Calculated properties

Zn on one N site 2.4 Å below the N-terminated ε-TaN(10-11) surface by r²SCAN+rVV10 on rescaled rev-vdW-DF2 geometries (remark: the same calculation in rev-vdW-DF2 missed its lab check on pure metals) → replacement energy of N by Zn, with solid Zn as the Zn source and gaseous NH3 minus 3/2 H2 as the N reservoir 6.69 eV, segregation energy E_seg with respect to the same type of site at a depth of 4.8 Å (negative if this site is favoured) -1.05 eV
substitutional Ga on the Ti site in amorphous Ti35Al15N50, average over sites by PBEsol on r²SCAN geometries (remark: not checked against measurements; a learned potential made the glass) → site-substitution energy against elemental bulk Ga and Ti 2.90 eV
Nb on Mo's site in amorphous Mo2C, mean over sites by PBEsol on r²SCAN geometries (remark: not checked against measurements; a learned potential made the glass) → site-substitution energy against elemental bulk Nb and Mo -0.39 eV
Rh_Ti in TiSi2(131) (C54 phase, Si/Ti termination, site depth 0.6 Å), axes chosen so that a < b < c by BEEF-vdW on rescaled rev-vdW-DF2 geometries (remark: the same calculation in rev-vdW-DF2 missed its lab check on pure metals) → substitution energy of Rh for Ti relative to bulk Rh and bulk Ti -0.36 eV, segregation energy E_seg with respect to the same type of site at a depth of 4.6 Å (negative if this site is favoured) -0.69 eV
Ir in place of one Al atom in the top plane of the Al-terminated NiAl(100) surface by RPBE on rescaled rev-vdW-DF2 geometries (remark: the same calculation in rev-vdW-DF2 missed its lab check on pure metals; the clean slab may be magnetic) → substitution energy of Ir for Al relative to bulk Ir and bulk Al -0.08 eV
one Ir-for-Si substitution 4.6 Å deep in NiSi2(111) with Si termination by BEEF-vdW on rescaled rev-vdW-DF2 geometries (remark: the same calculation in rev-vdW-DF2 missed its lab check on pure metals) → substitution energy of Ir for Si relative to bulk Ir and bulk Si -0.14 eV
Si on Ru's site in amorphous Ru50Zr50, mean over sites by PBEsol on r²SCAN geometries (remark: not checked against measurements; a learned potential made the glass) → site-substitution energy against elemental bulk Si and Ru -1.19 eV
Nb substituted for one N atom 2.1 Å below the TiN(100) surface by rev-vdW-DF2 (remark: this method missed its lab check on pure metals; metastable, as a structure with a displaced host atom lies over 1 eV lower) → replacement energy of N by Nb, with solid Nb as the Nb source and gaseous NH3 minus 3/2 H2 as the N reservoir 11.07 eV, segregation energy E_seg with respect to the same type of site at a depth of 4.3 Å (negative if this site is favoured) 0.27 eV
Sn on Ni's site in amorphous Ni60Nb40, mean over sites by RPBE on r²SCAN geometries (remark: not checked against measurements; a learned potential made the glass; only 2 sites gave a value) → site-substitution energy against elemental bulk Sn and Ni 0.81 eV
single Nb_Si substitution in the top atomic plane of the Si-terminated (011) surface of MnP-type RhSi, c > a > b cell setting by r²SCAN+rVV10 on rescaled rev-vdW-DF2 geometries (remark: the same calculation in rev-vdW-DF2 missed its lab check on pure metals) → substitution energy of Nb for Si relative to bulk Nb and bulk Si 1.99 eV
one palladium atom incorporated on the titanium sublattice of TiSi at 3.1 Å below the Si/Ti-terminated (210) face, setting with a > c > b by BEEF-vdW on rescaled rev-vdW-DF2 geometries (remark: the same calculation in rev-vdW-DF2 missed its lab check on pure metals) → substitution energy of Pd for Ti relative to bulk Pd and bulk Ti 1.62 eV, segregation energy E_seg with respect to the same type of site at a depth of 5.1 Å (negative if this site is favoured) -0.15 eV
substitutional B on the Ta site in amorphous Ru37Ta37N26, average over sites by RPBE on r²SCAN geometries (remark: not checked against measurements; a learned potential made the glass; only 2 sites gave a value) → site-substitution energy against elemental bulk B and Ta 1.86 eV
substitutional Mo at the Si site 5.1 Å below the Si/Ti-terminated Ti5Si3(0001) surface by r²SCAN+rVV10 on rescaled rev-vdW-DF2 geometries (remark: the same calculation in rev-vdW-DF2 missed its lab check on pure metals; the slab may have a lower magnetic state) → substitution energy of Mo for Si relative to bulk Mo and bulk Si 3.14 eV
Nb on W's site in amorphous Ru46W28N26, mean over sites by PBEsol on r²SCAN geometries (remark: not checked against measurements; a learned potential made the glass; only 2 sites gave a value) → site-substitution energy against elemental bulk Nb and W -1.14 eV
Sb_Si in ScSi(010) (Sc-terminated, site depth 2.1 Å), in the c < a < b setting by r²SCAN+rVV10 on rescaled rev-vdW-DF2 geometries (remark: the same calculation in rev-vdW-DF2 missed its lab check on pure metals) → E_form(Sb_Si) with respect to SbH3(g) − 3/2 H2(g) and solid Si -0.70 eV
substitutional Sc impurity at a lattice site 2.1 Å beneath the (111) surface of Cu by BEEF-vdW on rescaled rev-vdW-DF2 geometries (remark: the same calculation in rev-vdW-DF2 missed its lab check on pure metals) → substitution energy of Sc for Cu relative to bulk Sc and bulk Cu -0.32 eV, segregation energy E_seg with respect to the same type of site at a depth of 4.1 Å (negative if this site is favoured) -0.09 eV